DFT results

Ba₄Hf₃S₁₀ (I4/mmm) was studied in r²SCAN + SOC, where its r2SCAN Eg w/ SOC equals 0.96 eV.
Sb₂OSe₂ (Cmc2₁) was studied in r²SCAN + SOC, where its r2SCAN Eg w/ SOC equals 0.40 eV.